{"compound": "Cu2HgSnTeSe3", "space_group": "Cm", "method": "PET-OMat-S (machine-learned potential)", "E_f [eV per atom]": -0.2}